Computed values

DFT-r2SCAN predicts that Y2MgIrO6 (space group P21/c) has a gap slope with pressure of -3.9 meV/GPa, a calculated gap slope with log volume of 0.70 eV, a calculated least direct gap slope with log volume of 0.55 eV, a log moment slope with log volume of 0.26 and a hydrostatic bulk modulus of 179 GPa.